r²SCAN, quasi-harmonic to first order run on Zr6N5 (space group C2/m) finished: α_V/3 at 300 K (r2SCAN) = 6.4 ×10⁻⁶ K⁻¹, r²SCAN mean coefficient of linear thermal expansion (CLTE) between 300 and 1000 K = 7.5 ×10⁻⁶ K⁻¹, Grüneisen γ (300 K, r²SCAN) = 1.66, constant-volume thermal pressure coefficient at 300 K from the r2SCAN functional = 4.23 MPa/K
r²SCAN run on Ta5Ge3 (space group I4/mcm, No. 140) finished: magnetization M = 0.00 μ_B/atom
a hydrogen-like model (on r²SCAN+rVV10's band mass) run on CdAlSbS (space group R3m, No. 160), Si substituting for Al (Si_Al) (remark: a hydrogen-like estimate) finished: donor energy level below the bottom of the conduction band = 0.02 eV, deepest defect transition level, from the nearer of the VBM and CBM = 0.02 eV
G0W0 with spin-orbit coupling run on Ag2CdSiSe3S (space group Pc, No. 7) finished: calculated band gap = 2.10 eV
rev-vdW-DF2 run on SrAcRh (space group Pmmn, No. 59) finished: formation energy per atom = -0.44 eV atom⁻¹
RPBE run on GaAs, (110)-oriented surface finished: E_ad of H using RPBE = 0.79 eV
r²SCAN run on Pd2TiIn (space group Fm-3m), (331) surface finished: electron work function = 4.04 eV
r²SCAN+rVV10 run on Sc5SiS4 (space group I4/m, No. 87) finished: G-modulus = 65 GPa, Young's modulus E = 161 GPa